crystal & space group & case & method & calculated lowest direct bandgap [eV] \\
\hline
YGaN$_{2}$ & P-4m2 & ε$_{biax}$ = -3% in the (001) plane, all other strains zero & PBE0@PBE & 3.973 \\
InAl2N3 & I-4m2 & -1.5% biaxial strain in the (001) plane & GLLB-SC & 3.138 \\
half-Heusler ScNiSb & - & +1.2% [001] uniaxial strain & HSE06 hybrid DFT & 1.637 \\
alpha-Mg$_{3}$Sb$_{2}$ & - & -1% [11-20] uniaxial strain & GW (G0W0@PBE) & 1.722 \\